Calculated properties

r²SCAN molecular dynamics gives the recoil ejection of HfCl3 from the surface of amorphous HfO2 with 6.7 OH per nm², then modified (added HCl: 5.0 per nm²) (HfCl3 with its shared ligands kicked outward normal to the surface, its Hf bonded to 4 surface O atoms and its Cl atoms making 1 bonds to surface Hf, Hf 1.85 Å under the uppermost atom, 1.19 nm², 0 K) (remark: not checked against measurements; may be off, as the trajectory didn't conserve energy well; a learned potential made the glass) a residual outward E_trans of escaped HfCl3(OH) (est., E_recoil = 8.154 eV) of 0.14 eV. rev-vdW-DF2 gives Ir(CH2CHCH2)3 on the (211) surface of iridium precovered with 5.5 hydrogen atoms per nm² (simulation cell of 1.82 nm² in the surface plane) a shortest bond from adsorbate Ir to surface Ir of 2.73 Å, a smallest bond length between C of the adsorbate and Ir of the surface of 2.08 Å, a smallest bond length between H of the adsorbate and Ir of the surface of 1.97 Å, a r_max(C–C), adsorbate-internal bonds of 1.50 Å, a r_max(Ir–C), adsorbate-internal bonds of 2.27 Å and a d(C–H) in the adsorbate of 1.15 Å. rev-vdW-DF2 gives an ordered monolayer of the amine C8H19N (R-NH2 → RNH2*, R = octyl) on pristine Ta-terminated θ-TaN (0001) surface (areal density 4.48 nm⁻², 1-molecule supercell) (remark: this kind of calculation missed its lab check; such tilts were far too large) a tilt angle of the tails relative to the surface normal of 35 °. transition-state theory with Eckart tunneling on ωB97M-V//ωB97X-D3(BJ) predicts that the gas-phase reaction Ru(acac)2(CO)2 + C6H5OH → Ru(OC6H5)(acac)(CO)2 + Hacac (second reactant: a molecular model of a phenolic hydroxyl; surface modeled: an oxidised carbon mask, or a resist; Hacac: acetylacetone (enol), acac: acetylacetonate) (remark: not checked against measurements; in ωB97M-V at 300 °C it's limited by the products' separation, so only an upper bound; the new group bends back onto the metal, which a surface may not allow) has a log₁₀ of the rate coefficient in cm³ molecule⁻¹ s⁻¹ at 100 °C in the high-pressure limit of -24.8, a log₁₀ of the rate coefficient in cm³ molecule⁻¹ s⁻¹ at 200 °C in the high-pressure limit of -21.4, a log₁₀ of the rate coefficient in cm³ molecule⁻¹ s⁻¹ at 300 °C in the high-pressure limit of -19.2 and a log₁₀ of the rate coefficient in cm³ molecule⁻¹ s⁻¹ at 400 °C in the high-pressure limit of -17.7. Experimentally, ZnS (phase not stated) has a defect level above the valence band of 1200 meV (for Au, acceptor). DD-r²SCAN gives gold substituting for zinc in zinc blende ZnS (F-43m) (charge-state-specific ground-state geometry) (remark: not checked against measurements) an E(0/−1) - E_VBM of 1.23 eV, a pressure derivative of the (0/-1) level position above the valence-band maximum of -1 meV/GPa and a d[EC − ε(0/-1)]/dP of 63 meV/GPa. r²SCAN+rVV10//rev-vdW-DF2 predicts that atomic H adsorbed on Ru(10-15) precovered with 1.2 dmbd per nm² (1.69 nm² cell, dmbd: 2,3-dimethylbutadiene) (remark: the same calculation in rev-vdW-DF2 missed its lab check on clean surfaces; the clean surface's cell may differ in width) has a shift in adsorption energy vs. the clean surface (positive if weaker) of -0.02 eV. HISS + one-dimensional multiphonon theory with HSE06 coupling predicts that boron substituting for gallium next to arsenic substituting for nitrogen in gallium nitride (total spin moment of 0 μB in the +2 charge state and 1 μB in the +1 charge state) (remark: one vibration describes it poorly; such values missed their lab check badly, and real capture can be far faster) has a hole capture cross section by direct multiphonon emission at 300 K for the defect in charge state +1 of 8.1e-16 cm². HISS gives arsenic on the gallium site near the HfO2/GaAs(110) interface (1.1 Å into the GaAs from interface 2, the lower (110) face of GaAs against HfO2, at a site bonded to 3 As + 1 O, Fermi level at the VBM of GaAs, against grey As and α-Ga) (remark: one site in one model; includes a wider rearrangement of the stack; the defect moves or rebonds away from this site; not converged with the cell's size; a hybrid's energy for a metal is a doubtful reference; not checked against measurements) a formation energy of the -2 charge state of 4.62 eV, a formation energy of the -3 charge state of 6.25 eV and a formation energy of the -4 charge state of 7.92 eV.